At the DFT (r2SCAN) level, a neutral O interstitial in LaZnAl (Pnma) (24-atom cell) shows a maximum displacement of a host atom from its unrelaxed position of 0.269 Å.